Simulation summary

NbMnC in #119 by DFT-PBEsol → volume 12.0 Å³/atom
ScNbS3 in #148 by DFT-PBE → crystal density 3.920 g/cm3, mean NN distance 2.521 angstrom, unit-cell parameter a 6.027 angstrom, c-axis lattice parameter 18.91 angstrom, average distance from the S site to its 4 nearest neighbors 2.541 angstrom
MgZnO2 in R3m by r2SCAN+D3(BJ)-ATM → electron effective mass m* 0.28 m0
TiCoCuPt in #99 by DFT-PBEsol → crystal density 11.69 g/cm3, mean NN distance 2.499 angstrom, unit-cell parameter a 3.097 angstrom, c-axis lattice parameter 5.412 angstrom, average distance from the Pt site to its 13 nearest neighbors 2.745 angstrom
AsNbSe4, sheet by DFT-PBE (remark: doubtful) → vacuum work function 5.24 eV
NdLaBr4, sheet, biaxial strain ε_∥ = +6% by hybrid DFT (HSE06) (remark: doubtful: this k-mesh is coarse for a metal) → vacuum work function 3.77 eV
Sn5C3 in Pmm2 by DFT-PBEsol → crystal density 6.758 g/cm3, mean NN distance 2.278 angstrom, unit-cell parameter a 3.566 angstrom, unit-cell parameter b 8.047 angstrom, c-axis lattice parameter 5.391 angstrom, Sn-site bond distance averaged over the first neighbor shell 2.366 angstrom
HfCoSi in F-43m by DFT-PBEsol → unit-cell parameter a 5.718 angstrom, crystal density 9.431 g/cm3, mean NN distance 2.476 angstrom, shortest center-to-vertex distance in the Co coordination polyhedron 2.476 angstrom, longest Co–neighbour distance in the first coordination sphere 2.476 angstrom